Computed values

Calculations on Hf2Ru5AlB2 (space group P4/mbm, no. 127) with r²SCAN yield a worst-axis ρ0λ of 23.0 ×10⁻¹⁶ Ω m². Calculations on La2Ir3Ge5 (space group Ibam, no. 72) with r²SCAN yield an average net Bader charge per La atom of 1.59 e, an average net Bader charge per Ir atom of -1.12 e and an average net Bader charge per Ge atom of 0.04 e. Calculations on La2ScGa2 (space group C2/m, no. 12) with r²SCAN yield a compression modulus of 50 GPa. Calculations on Na3Pd3In2 (space group P-62m) with r²SCAN yield a Pd quadrupolar coupling constant CQ (absolute value) of 130 MHz, a position of the highest-frequency peak in the palladium NQR spectrum of 38.7 MHz, a Vzz(In) of 4.36 ×10²¹ V/m², an EFG asymmetry parameter η at the In site of 0.00, an In quadrupolar coupling constant CQ (absolute value) of 81.3 MHz and a position of the highest-frequency peak in the indium NQR spectrum of 13.6 MHz.